Formula; Space group; Method; Remark; Energy of mixing from SrNbO3 and SrZrO3 in the Pm-3m structure [meV/atom]
trigonal Sr3ZrNb2O9; P-3m1; PBE; doubtful: the cell and its end members may not have kept one structure; 10.05
cubic Sr2ZrNbO6; Fm-3m; vdW-DF; doubtful: it includes the strain energy of another functional's geometry; 19.33